Computed values

At the r2SCAN-D4//ωB97X-D3(BJ) level, gaseous FeBr(CO)4⁺ (singlet, cation of: bromotetracarbonyliron) (remark: a ground state's spin is unsure) shows an electronic energy of the S = 2 state with respect to the S = 0 state of 1.18 eV and an electronic energy of the triplet state with respect to the singlet state of 0.72 eV.
At the ωB97M-V//ωB97X-D3(BJ) level, gaseous MnCp2⁻ (singlet, anion of: bis(cyclopentadienyl)manganese) shows an electronic energy of the S = 2 state with respect to the S = 0 state of 0.48 eV and an electronic energy of the septet relative to the singlet of 0.56 eV.